Computed values

DFT (r2SCAN) gives a barium substitutional on hafnium adjacent to a fluorine substitutional on oxygen in baddeleyite-type hafnia (charge -3, on the O site with 3 Hf at 2.04 to 2.14 Å) (remark: such values missed their lab check) an O 1s binding energy shift relative to defect-free bulk in the initial-state approximation (single atom 3.1 Å from the defect centre) of -0.52 eV, an O 1s binding energy shift relative to defect-free bulk in the initial-state approximation (single atom 3.3 Å from the defect centre) of -1.23 eV, an initial-state O 1s core-level binding-energy shift relative to the perfect crystal (single atom 3.8 Å from the defect center, lower value of the 2 inequivalent sites at that distance) of -1.02 eV, an initial-state O 1s core-level binding energy shift relative to the pristine crystal for an atom 3.8 Å from the defect center (higher value of 2 inequivalent site types at that distance) of -0.41 eV and an O 1s binding energy shift relative to defect-free bulk in the initial-state approximation (single atom 4.0 Å from the defect centre) of -0.94 eV.
DFT (r2SCAN) gives a germanium substitutional on zirconium adjacent to a silicon substitutional on zirconium in monoclinic zirconium dioxide (space group P21/c, #14) (charge -2) (remark: such values missed their lab check) an O 1s binding energy shift relative to defect-free bulk in the initial-state approximation (single atom 3.0 Å from the defect centre) of -0.62 eV, an O 1s binding energy shift relative to defect-free bulk in the initial-state approximation (single atom 3.1 Å from the defect centre) of -0.69 eV, an O 1s binding energy shift relative to defect-free bulk in the initial-state approximation (single atom 3.4 Å from the defect centre) of 0.29 eV, an O 1s binding energy shift relative to defect-free bulk in the initial-state approximation (single atom 3.5 Å from the defect centre) of -0.76 eV, an initial-state O 1s core-level binding-energy shift relative to the perfect crystal (single atom 4.0 Å from the defect center, lower value of the 2 inequivalent sites at that distance) of -0.81 eV and an initial-state O 1s core-level binding energy shift relative to the pristine crystal for an atom 4.0 Å from the defect center (higher value of 2 inequivalent site types at that distance) of -0.70 eV.